{"compound": "Ga interface diffusion at the Rh(111) ∥ α-quartz SiO2(0001) CSL interface (O-terminated)", "system": "13:4 coincidence cell, rotation angle 13.9°, SiO2 strained by -1.5% and -1.5%", "method": "DFT (PBEsol)", "remark": "the same calculation in r2SCAN missed its lab check; an idealized interface", "Ga–V pair migration energy along [-101] (Rh sites) [eV]": 2.77, "Ga–V pair migration energy along [1-21] (Rh sites) [eV]": 2.77, "gallium interstitial or interstitialcy migration barrier in the [-101] direction [eV]": 1.60, "gallium interstitial or interstitialcy migration barrier in the [1-21] direction [eV]": 1.60}